monoclinic hafnium oxide, vacancy–vacancy defect pair (VHf–VO), lowest formation energy configuration for each q; r2SCAN (remark: its two charges lie on unlike sites or axes; not checked against measurements); (-2/-3) charge transition level above the VBM: 4.30 eV; pressure coefficient of the (-2/-3) transition level relative to the valence band maximum: 21 meV/GPa; d[E$_{C}$ − ε(-2/-3)]/dP: -16 meV/GPa
copper dialuminide (I4/mcm), free-standing (110) slab, 3.96 nm thick,, 37-layer slab, Al-terminated on both sides, outermost Al–Al interlayer spacing 1.35 Å before relaxation; r2SCAN; relaxed d_1,2 (top layer = 1): 1.240 angstrom; relaxed d_2,3 (top layer = 1): 0.900 angstrom; relaxed d_3,4 (top layer = 1): 0.703 angstrom